DFT results

crystal; space group; theory; states at the Fermi level [per eV per atom]
K8CaTe6; I-42m; r2SCAN+rVV10; 0.28